DFT results

crystal	space group	system	method	remark	work function [eV]
BaPt2Al2	P4/nmm	(100) surface, 6.6 Å film	r2SCAN+SOC	-	3.37
InPd7	-	film, in (100) orientation,, ~8 Å thick	HSE06	-	4.95
CoNi3Pt(11-20)	R3m	7.7 Å thin film	LDA	-	4.67
kotulskite (PdTe)	P63/mmc	(10-10) surface, 7.2 Å film	HSE06	doubtful	4.92
Au5Cu	P4/mmm	(110) surface, 8.1 Å film	HISS	-	4.83
AuCuIn(001)	I4/mmm	13.6 Å thin film	rMS-RPBEl	-	4.15
Mn3Rh	Pm-3m	(111) surface, 8.2 Å film	HSE06	-	4.84
GaSi2Y2	-	film, in (100) orientation,, about 8 Å thick, orientation given in the ordered crystal's axes, with lutetium in place of the outermost yttrium	HISS	-	3.96